PBEsol on HSE06 geometries gives N at a substitutional site in C (carbon) in Fd-3m (charge 0, spin 1/2, about C3v symmetry, nucleus: C with 4 C at 1.48 to 1.54 Å, 1.48 Å from the atom with the most spin, mean of 3 alike) a ¹³C Fermi contact term a of -16.4 MHz, a ¹³C anisotropic hyperfine parameter b (A∥ = a + 2b) of 1.05 MHz and a spin density integrated over the atom's Voronoi cell of 0.004 electrons.
r²SCAN on HSE06 geometries gives the complex formed by a Ge-for-Ga substitution and a Ga vacancy in β-gallia in C2/m (charge 0, spin 1, on the Ga site with 4 O at a mean 1.84 Å and the Ga site with 4 O at a mean 1.84 Å, about C2h symmetry, nucleus: Ga with 6 O at 1.92 to 2.08 Å, 1.98 Å from the atom with the most spin, mean of 4 alike) (remark: the isotropic part lacks core polarization; in a test radical the isotropic part was over 25% off the all-electron value) an A_iso(⁶⁹Ga) of -45.5 MHz and a ⁶⁹Ga anisotropic hyperfine parameter b (A∥ = a + 2b) of -0.27 MHz.
ωB97M-V/SMD//B3LYP-D4 gives the aqueous cleavage of the Ga-Sb bond of GaCl2(H2O)-SbH2 (a cluster model of GaSb) by HF (3 further explicit waters, etchant at 1 mol/L, a path on which the metal first binds the new group) (remark: this method missed its lab check; includes the metal's uptake of water; the metal may hold too few waters) a free energy of the pre-reaction complex with respect to the isolated reactants at 25 °C of 5.4 kJ mol⁻¹, a ΔG at 25 °C from the separated reactants to the first transition state (Ga–F bond formation with hydrogen transfer) of 35.1 kJ mol⁻¹, a relative free energy ΔG of IM1 at 25 °C (bond still intact, new ligand other than water at the metal centre, separated reactants taken as zero) of 3.4 kJ mol⁻¹, a relative free energy of the second transition structure (H transfer) at 25 °C, with the sum of the isolated reactants set to zero of 78.3 kJ mol⁻¹, a Gibbs energy of the 2nd intermediate with respect to the infinitely separated reactants at 25 °C (bond retained, new group other than water coordinated to the metal) of 49.0 kJ mol⁻¹ and a ΔG(TS3, Ga–Sb cleavage) vs. separated reactants at 25 °C of 49.6 kJ mol⁻¹.
PBEsol on HSE06 geometries predicts that a Zr-for-Hf substitution in monoclinic hafnium dioxide in P21/c (charge -1, spin 1/2, about C1 symmetry, nucleus: Hf with 7 O at 2.04 to 2.26 Å, 3.41 Å from the atom with the most spin) (remark: hardly checked against measurements for such a metal; the orbital term is left out, and may be large; the isotropic part lacks core polarization) has a ¹⁷⁷Hf isotropic hyperfine parameter a_iso of 8.31 MHz and a ¹⁷⁷Hf dipolar HFC A_dip (A∥ = A_iso + 2A_dip) of 0.29 MHz.
HSE06 on r²SCAN geometries predicts that a Ga atom (bonded to 4 O; 3.76 Å from the defect) at an O vacancy (charge +2; the missing O was bonded to 2 In and 1 Ga; nearest metals Ga at 2.0 Å, In at 2.4 Å, Zn at 2.8 Å, Ga at 2.8 Å and In at 2.8 Å) in a-InGaZnO4 (low density, 4.75 g/cc) (remark: such values missed their lab check; a learned potential made the glass; includes a lasting rearrangement of the glass) has a ⁷¹Ga quadrupole coupling constant (C_Q) of 20.5 MHz.
r²SCAN+rVV10 gives wurtzite AlN co-doped with Zn (16.7% of cation sites) and Ti (16.7% of cation sites) ((0001) film, in-plane biaxial strain -1%, a single quasi-random Al32Zn8Ti8N48 configuration) an average QTAIM atomic charge of Al of 2.50 e, an average QTAIM atomic charge of Zn of 1.11 e, an average QTAIM atomic charge of Ti of 2.03 e and an average QTAIM atomic charge of N of -2.19 e.
ωB97M-V//ωB97X-D3(BJ) predicts that the dissociative attachment process e + ZrCl4(PH3) → Cl⁻ + ZrCl3(PH3) in the gas phase (remark: not checked against measurements) has a reaction threshold energy from thermochemistry at 0 K of 1.07 eV.
r²SCAN + transition-state theory with a kT/h prefactor predicts that an N dangling bond (backed by two Si and one Ga) near the interface of Si3N4 on the polar faces of GaN (1.5 Å into the amorphous Si3N4 from interface 1, the Ga face, (0001), of GaN against Si3N4, total charge 0, reaction: N-H + H′2 → N-H′ + HH′) (remark: one path at one site in one model; not checked against measurements) has a log10(k_forward [s⁻¹]), ZPE included, at 125 °C of -4.1, a log10(k_forward [s⁻¹]), ZPE included, at 400 °C of 3.1, a log10 of the ZPE-corrected reverse rate constant in s⁻¹ at 125 °C of -4.1 and a log10 of the ZPE-corrected reverse rate constant in s⁻¹ at 400 °C of 3.1.
rev-vdW-DF2//r²SCAN+rVV10 gives ethanoic acid adsorbed on the clean (100) face of MgO (undissociated, 0.71 molecules/nm²) (remark: at best metastable, as a reacted form is lower in r2SCAN+rVV10) an E_ad (negative values indicate attraction to the surface) of -0.49 eV.
LAK on r²SCAN geometries gives an O atom (bonded to 3 Ga at 1.80 to 2.05 Å) in amorphous In-Ga-Zn oxide (In:Ga:Zn = 1:4:1) (defect-free, quenched sample 2) (remark: such values missed their lab check; a learned potential made the glass) a C_Q(¹⁷O) of 4.66 MHz.
ωB97M-V//ωB97X-D3(BJ) predicts that the reaction GeHFCl(g) + e⁻ → GeFCl⁺(g) + H(g) + 2e⁻ (remark: not checked against measurements) has a reaction threshold energy from thermochemistry at 0 K of 11.81 eV.
rev-vdW-DF2 gives the reaction Ru(Me-amd)2(CO)2* + H* → Ru(Me-amd)(CO)2* + HMe-amd* on Ru(0001) precovered with 5.0 H per nm² (1.59 nm² cell, HMe-amd: N,N'-dimethylacetamidine, Me-amd: N,N'-dimethylacetamidinate) (remark: this method missed its lab check on clean surfaces' barriers; the saddle has no imaginary mode on a rigid slab; the search may have missed a lower arrangement of the layer; the barrier may be too low, as DFT didn't follow the whole path; DFT didn't follow the whole path) a reaction barrier referenced to the separately adsorbed reactants of 0.74 eV.
r2SCAN meta-GGA gives (Y, Nb)-codoped t-ZrO2 (P42/nmc) with dopants on 6.25% and 6.25% of cation sites, respectively (on a (001) polar-phase template at -2% epitaxial strain, in its own energetically favored orientation, one Zr28Y2Nb2O64 quasirandom configuration) (remark: the same calculation in r2SCAN+rVV10 missed its lab check) an energy referenced to the polar Pca21 film of 2.9 meV per formula unit.
HSE06 on r²SCAN+rVV10 geometries predicts that a vacancy of O at the 180° domain wall on (010) in polar orthorhombic (Pca21) Hf0.5Zr0.5O2 (with the tetragonal pattern reversed and the polar layers in register, which is locally Pbca, cations ordered in planes that alternate along c, charge +2, defect at (0.25, 0.75, 0.25) of the non-polar parent's cell, 3-fold O site, one defect per 53 Å² of wall, wall moving with oxygen crossing the cation plane) (remark: not checked against measurements; uncorrected for its images' field, which can attract the wall) has an activation energy of the single wall step that crosses the defect, taken in the easier direction of 1.009 eV, an energy barrier for the DW to step through the point defect, hard direction of motion of 1.113 eV, an overall DW propagation barrier across the defect site (easier direction) of 1.177 eV and a ΔE_barrier for the DW to pass the defect, overall, harder direction of 1.177 eV.
ωB97X-D3(BJ) gives gaseous CHCl2I⁻ (doublet, in loosely held pieces, anion of: dichloroiodomethane) a ZPE of 0.441 eV, a lowest harmonic wavenumber ν̃_min of 33 cm^-1 and a harmonic wavenumber of the highest-frequency mode of 3082 cm^-1.
HSE06 hybrid DFT predicts that amorphous In-Si-O (In:Si = 14:1) (remark: a learned potential made the glass; not checked against measurements) has an In contribution to the valence band maximum of 5 %, a Si contribution to the valence band maximum of 0 % and an O contribution to the valence band maximum of 95 %.